DFT results

| crystal | space group | system | method | E_surf [J/m2] |
|---|---|---|---|---|
| TaNbO5(010) | P21/m, #11 | t_film = 9.6 Å | PBE | 0.71 |